Simulation summary

1. Sn₄SSe₂Te (R3m, no. 160): PET-MAD-S 1.6 (machine-learned potential) ΔEf -0.38 eV atom⁻¹